Simulation summary

r2SCAN+rVV10 gives chalcopyrite InLiSe2 a cell volume per atom of 25.9 Å³/atom.
DD-RSH-CAM with spin-orbit coupling predicts that Cs2GeTe3O12 [R-3m] has a calculated excess of the smallest direct bandgap over the fundamental bandgap at the DD-RSH-CAM level of 0.29 eV.
r²SCAN gives the He interstitial in GaN3Zr4 [No. 194] an E_bind (single He interstitial) of -2.30 eV, a partial atomic volume of a single added He atom of 6.2 Å^3 and a M_tot(host cell + one He atom) − M_tot(host cell) of 0.00 Bohr magnetons.
r²SCAN predicts that a (001)-oriented CuGe2Zr2 surface [No. 12] has a workfunction of 4.67 eV.
r2SCANh gives BiScSe3 [P21/m] a calculated electronic band gap of 1.68 eV.
HSE predicts that In2P4SnZn [No. 121] has a calculated lowest direct bandgap of 1.49 eV, a ρ of 4.61 g/cm^3 and a decomposition energy (negative if stable) of 7 meV per atom.
HSE predicts that CuInMg2Se4 [No. 8] has a net magnetization of 0.00 μB/atom.
the study of adsorption in HSE06+D4 (starting from r2SCAN's structures) gives the (10-10) surface of LaNi2Cu3 [P6/mmm] an O* adsorption energy ΔE_ads (hybrid DFT, HSE06+D4) of -1.95 eV, a N* adsorption energy ΔE_ads (hybrid DFT, HSE06+D4) of -0.91 eV and a HSE06+D4 adsorption energy difference (N minus O) of 1.04 eV.
HSE gives BeS5Zn4 [No. 82] a calculated lowest direct bandgap of 3.94 eV.
HSE predicts that Bi4O11Ta2 [No. 2] has a calculated electronic band gap of 4.07 eV.
r2SCAN+rVV10 predicts that IrSe32Te7 [No. 1] has a formation enthalpy of 0.09 eV per atom.
r²SCAN gives the F interstitial in ORuZr3 [No. 63] an E_bind (single F interstitial) of 3.20 eV, a partial atomic volume of a single added F atom of 8.6 Å^3 and a M_tot(host cell + one F atom) − M_tot(host cell) of 0.00 Bohr magnetons.